At the r2SCAN level, CaPdO(AsO4) (P-1, #2) shows an electrons per atom (filled shells, Pd 4d) of 8.2, a band centre from the valence band top (filled shells, Pd 4d) of -3.00 eV, an electrons per atom (filled shells, As 4s) of 0.5, a band centre from the valence band top (filled shells, As 4s) of -9.74 eV, an electrons per atom (filled shells, As 4p) of 1.2 and a band centre from the valence band top (filled shells, As 4p) of -6.06 eV.
According to r²SCAN+rVV10, K2YNpSe4 (P2/m, #10) has an electrons per atom (filled shells, Se 4p) of 4.8 and a band centre from the valence band top (filled shells, Se 4p) of -2.98 eV.